Simulation summary

r²SCAN predicts that FeRu3CoNi2 in Amm2 (remark: doubtful: the cell and its end members may not have kept one structure) has a mixing enthalpy with respect to Fmm2 Fe₄CoNi₂ and Fmm2 Ru₄CoNi₂ of 44.05 meV/atom.